{"formula": "hexagonal GaN", "case": "Ca_Ga-H_i associate, charge 0, atom: Ca with 4 N at 2.22 to 2.28 Å, part of the defect", "xc": "r2SCAN", "ground-state Bader charge of Ca [e]": 1.45}